Calculated properties

DD-PBE0 on HSE06 geometries predicts that the Zr_Hf-Sc_Hf associate in baddeleyite-type HfO2 (charge +1, spin 1, about C1 symmetry) has a total spin population on the Hf atoms of -0.05 electrons, a total spin population on the O atoms of 2.07 electrons, a total spin population on the Sc atoms of -0.01 electrons and a total spin population on the Zr atoms of 0.00 electrons.